Computed values

Crystal, Symmetry, Case, Functional, Remark, Result, lab value
IrRuW₂O₈, "Cmm2, #35", "V_O⁰ (site 1 of 4), relative to the pure elements, supercell of 24 atoms", PBE, doubtful: it includes the strain energy of another functional's geometry, ΔE_f 3.28 eV, -
Cu2Sb-type AlMnGe, "P4/nmm, #129", "(001) face, slab thickness = 5.8 Å", r²SCAN, doubtful, work function 4.57 eV, -
hexagonal GaTe, P63/mmc, "sheet, 2 layers", PBE+D3(BJ), -, electron affinity χ 4.06 eV, -
Re₄As₆S₃, "R3m, #160", "Nb_Re (next to 3 As, 3 Re and 3 S), on 1 of 8 sublattice sites", r²SCAN, -, density of states N(E) averaged over approximately E_F ± 0.4 eV 0.233 states/eV per atom, -
rock-salt HfC, Fm-3m, -, PBEsol, -, density of states N(E) averaged over approximately E_F ± 0.2 eV 0.143 states/eV per atom, -
Al3GaP4, P-43m, -, HSE06, -, calculated maximum bandgap in the neighbourhood of the Fermi energy 2.352 eV; calculated energy separation between the highest filled and lowest empty states 2.352 eV, -
Hg2AsI, R3m, "(11-20) surface, 4.5 Å film", PET-OMat-S (machine-learned potential), -, surface energy γ 0.01 J/m2, -
antifluorite K₂S, -, "(111) face, slab thickness = 4.3 Å", PW91, -, electron affinity χ 1.39 eV, -
defect chalcopyrite Ga₂ZnSe₄, -, -, PBEsol, -, electron effective mass 0.13 mₑ, -
3C-SiC, -, -, GFN1-xTB (tight binding), -, Voigt–Reuss–Hill shear modulus 137.3 GPa; Hill Young's modulus E_H 336.7 GPa; elastic stiffness constant C11 330.1 GPa; elastic stiffness constant C12 141.9 GPa; elastic stiffness constant C44 176.9 GPa; ν_H 0.226, "shear modulus 191 GPa (β), Young's modulus 410 GPa (β, whisker), C11 395 GPa (3C, single crystal), C12 142 GPa (β, single crystal, 298 K), C44 256 GPa (cubic), Poisson's ratio 0.19 (β)"
CdMgGe₂As₄, "I-4, #82", -, r²SCAN, -, electron effective mass 0.06 mₑ, -
Cd₂EuAs₂, "P-3m1, #164", -, SevenNet-l3i5 (machine-learned potential), -, ΔE_f -0.64 eV/atom, -
monoclinic NbTe₂, "C2/m, #12", "(010) face, slab thickness = 3.6 Å", r²SCAN, -, work function 5.08 eV, -
SnSi₅, "Fmm2, #42", "V_Sn⁰ (site 1 of 2), 36 atoms/cell", r²SCAN, "doubtful: the moment doesn't fit the electron count, so bands are partly filled on this k-mesh", total spin magnetic moment of the cell 1.041 μ_B; maximum local spin moment 0.126 μ_B, -
Bi4Se3S2Te, Cm, -, PBE+D3, doubtful: the gap is so narrow that the bands may be inverted, electron effective mass 0.18 mₑ, -
SOD-MgO, -, "Mgᵢ⁰, 24 atoms/cell", HSE06@PBE, -, calculated energy separation between the highest filled and lowest empty states 2.174 eV, -
Ge₇Si, "P3m1, #156", "Sb_Si (site 2 of 2), on 1 of 6 sublattice sites", PBEsol, -, calculated energy separation between the highest filled and lowest empty states 0.000 eV, -
Ga₂InAl₂P₃As₂, "Cm, #8", "(010) face, slab thickness = 8.0 Å", PBE, -, surface energy γ 0.65 J/m2, -
In3NAs2, I-4m2, "(100) surface, 4.1 Å film", PBEsol, -, VBM depth below vacuum 4.65 eV, -
ZnSiN₂, "P3m1, #156", "Sb_Si, at a (0001) biaxial strain of +1.2% (ordered structure's axes), site fraction 1/9", PBE, -, a-axis lattice constant 3.109 Å; unit-cell parameter c 5.288 Å; mean nearest-neighbor distance d_NN of the dopant site 1.975 Å; change in cell volume per atom 0.827 %, -
ZnMgGe₂O₆, "R3, #146", "N_O (3-fold site), on 1 of 24 sublattice sites", r²SCAN, -, substitution energy 4.93 eV, -
Hf3ZrC2N2, Pm, "neutral N vacancy (next to 4 Hf and 2 Zr), 32-atom cell, from the pure elements", PET-OMat-S (machine-learned potential), -, ΔE_f 3.41 eV, -
spinel Al₂CdO₄, -, "Ga_Cd, on 1 of 8 sublattice sites", PBEsol, doubtful, total spin magnetic moment of the cell 0.002 μ_B; maximum local spin moment 0.000 μ_B, -
Ti₃Se₄, "P6₃/m, #176", -, PBE, -, a-axis lattice constant 9.927 Å; unit-cell parameter c 3.568 Å, -
portlandite CaH₂O₂, -, "2D form, 1L", r²SCAN+D3(BJ), -, hole effective mass m_h* harmonically averaged over directions 1.347 mₑ, -
SrPd2Ge2, I4/mmm, "As substituting for Ge, 1 in 10", r²SCAN, -, density of states N(E) averaged over approximately E_F ± 0.4 eV 0.507 states/eV per atom, -
Cr₃AlZn₂S₈, "R-3m, #166", -, PET-OMat-S (machine-learned potential), -, Voigt–Reuss–Hill shear modulus 38.66 GPa; Hill Young's modulus E_H 100.8 GPa; highest Γ-point phonon frequency of the simulation cell 389.6 cm⁻¹; energy relative to the composition-weighted average of ZnCr₂S₄ and ZnAl₂S₄ in their I41/amd forms -0.305 meV per atom; ν_H 0.304; polycrystalline longitudinal elastic wave velocity v_l 6.062 km/s, -
GeSi₂C₂Sn, "P3m1, #156", -, PBEsol, -, atomic volume 15.3 Å3/atom, -
CuAl, "P-1, #2", "Pb_Al (next to 5 Al and 6 Cu), on 1 of 15 sublattice sites", PBEsol, -, substitution energy 1.61 eV, -
Zn₂SeTe, "P3m1, #156", -, PBE, -, elastic stiffness constant C13 26.35 GPa; elastic stiffness constant C33 96.04 GPa; elastic stiffness constant C44 19.76 GPa, -
SnSiO₄, "Pmn2₁, #31", "(100) face, slab thickness = 7.4 Å", HSE06@PBE, -, calculated bandgap energy 2.24 eV, -
WTa, "Cmmm, #65", "(010) face, slab thickness = 6.9 Å", PBE, -, density of states N(E) averaged over approximately E_F ± 0.2 eV 0.915 states/eV per atom, -